With r²SCAN, we obtain for lithium calcium indium germanide (LiCa2InGe2) (Pnma, orthorhombic) an In quadrupolar coupling constant CQ (absolute value) of 21.4 MHz and a max. NQR freq. (In) of 3.43 MHz.
Calculations on Co1 Mn1 O7 P2 (P1, triclinic) with r2SCAN+U yield a modulus of rigidity of 54.0 GPa, a Young modulus of 143 GPa, a lateral contraction ratio ν of 0.32, a density of 3.90 g cm⁻³, a bulk modulus of elasticity of 130 GPa and a universal elastic anisotropy index of 0.89.
With r²SCAN, we obtain for gallium chromium vanadium selenide (GaCrV3Se8) (R3m, rhombohedral) a modulus of rigidity of 34.7 GPa, a Young modulus of 87.4 GPa, a lateral contraction ratio ν of 0.26, a density of 5.43 g cm⁻³, a bulk modulus of elasticity of 60.6 GPa and a universal elastic anisotropy index of 0.32.
With r²SCAN, we obtain for Sc3Cu2Ga2 intermetallic (Immm, orthorhombic) a real part of the dielectric constant at a wavelength of 633 nm of -5.3 and an imaginary part of the dielectric function at 633 nm of 13.
Calculations on SrLa3Mn4O12 (Im-3m) with r2SCAN+U yield a Sr 4d PDOS at EF (states/eV/Sr atom) of 0.002, a La 5d PDOS at EF (states/eV/La atom) of 0.002, a La 4f PDOS at EF (states/eV/La atom) of 0.001, a Mn 3d PDOS at EF (states/eV/Mn atom) of 0.21 and an O 2p PDOS at EF (states/eV/O atom) of 0.049.
With HSE, we obtain for barium magnesium scandium selenide (Ba2MgScSe5) (Cmc2_1, orthorhombic) a computed band gap Eg of 0.00 eV.
Calculations on F5 O1 Rb3 Ti1 (I4mm, tetragonal) with r²SCAN yield a first-neighbor distance r(Ti–O) of 1.70 Å, a first-neighbor distance r(Ti–F) of 1.93 Å and a first-neighbor distance r(Rb–F) of 2.61 Å.
Calculations on C12H18MoN6O3 (R-3, rhombohedral) with r2SCAN+rVV10 yield a compression modulus of 17 GPa.
With r²SCAN, we obtain for Nb3Fe8Zn intermetallic (R3m, rhombohedral) a plasma energy of 2.68 eV, a Fermi-surface rms average of vF of 2.11 ×10⁵ m/s, a product of resistivity and mean free path of 16.3 ×10⁻¹⁶ Ω m², a smallest intraband plasma frequency of 2.46 eV, a ħω_p (max) of 2.78 eV and a ρλ product along the best axis of 14.9 ×10⁻¹⁶ Ω m².
Calculations on Pd3Cu2Sn intermetallic (Cmmm, orthorhombic) with r²SCAN yield an ε2^inter(0.5 eV) of 96, an ε2^inter(0.75 eV) of 49, an ε2^inter(1 eV) of 25, an ε2^inter(1.25 eV) of 20, an ε2^inter(1.5 eV) of 19 and an ε2^inter(2 eV) of 14.
Calculations on CsLiSnCl4 (P21/m) with r2SCAN+rVV10 yield a formation energy per atom of -1.79 eV per atom.
With r2SCAN+rVV10, we obtain for C11H9N5OS (P-1, triclinic) a per-atom electron population of the occupied C(2p) states of 2.7, a centre of gravity of the occupied C 2p states with respect to the top of the valence band of -5.26 eV, a per-atom electron population of the occupied H(1s) states of 0.7, a centre of gravity of the occupied H 1s states with respect to the top of the valence band of -6.28 eV, a per-atom electron population of the occupied O(2p) states of 4.3 and a centre of gravity of the occupied O 2p states with respect to the top of the valence band of -6.58 eV.